At the hybrid DFT (HSE06) level, a ScMg₄Se₅(100) slab (I4/mmm, No. 139) (t_film = 5.8 Å) shows a vacuum work function of 3.28 eV.

At the DFT (r2SCAN) level, a (100) slab of AlCo₂Ti (thickness t ≈ 9 Å (ordered-cell indices)) (remark: doubtful: the cells may be in different spin or electronic states, so their differences needn't come from the stated change) shows a vacuum work function of 4.43 eV.

At the rev-vdW-DF2 level, an Al₅CuIr₄(110) slab (P4/mmm, No. 123) (t_film = 6.3 Å) shows a vacuum work function of 5.26 eV.

At the DFT-PBEsol level, a (110) slab of Pd₂Sc₃Mg (roughly 12 Å in thickness, outermost Mg sites occupied by Zn) shows a vacuum work function of 3.56 eV.

According to hybrid DFT (HSE06), the (001) surface of CV2 (Pbcn) (5.0 Å film) has a vacuum work function of 3.56 eV.

At the DFT (LDA) level, a two-dimensional (2D) nanosheet of AlB₇N₄P₄ (Cm, No. 8) (1 layer thick) (remark: doubtful: the k-mesh, or the interpolation on it, may be too coarse) shows a vacuum work function of 5.29 eV.

At the hybrid DFT (HSE06) level, a Ni₂Gd₂Mg₃(110) slab (Cmmm, No. 65) (t_film = 7.6 Å) shows a vacuum work function of 3.29 eV.

At the DFT (LDA) level, a (100) slab of InAg₅Au₄ (approximately 7 Å thick, indexed in the ordered unit cell, with Cu on the outermost Ag sites) shows a vacuum work function of 4.92 eV.

According to PBEsol+D3, a ZnCd₅O₆(010) slab (C2/m, No. 12) (t_film = 9.8 Å) has a vacuum work function of 4.62 eV.

According to r2SCAN+rVV10, a NiRh₄(100) slab (I4/m, No. 87) (t_film = 8.8 Å) has a vacuum work function of 4.76 eV.

According to HISS, a FeV₁₁(001) slab (Immm, No. 71) (t_film = 12.4 Å) has a vacuum work function of 5.04 eV.

According to DFT (r2SCAN), a two-dimensional (2D) nanosheet of 1T-niobium ditelluride (P3̄m1, No. 164) (N = 4 layers) has a vacuum work function of 4.72 eV.

According to DFT-PBEsol, a PtIr₂Ti₃(110) slab (P4/mmm, No. 123) (t_film = 8.1 Å) has a vacuum work function of 4.39 eV.

According to DFT-PBEsol, a (001) slab of Nb₈TaTi₂ (approximately 12 Å thick, indexed in the ordered unit cell, with V on the outermost Nb sites) has a vacuum work function of 3.93 eV.

According to DFT (LDA), the (110) surface of Ni4Zn (I4/m) (11.7 Å film) has a vacuum work function of 4.86 eV.

At the r2SCAN+SOC level, an AlWTaTi(110) slab (P4mm, No. 99) (t_film = 11.5 Å) shows a vacuum work function of 4.83 eV.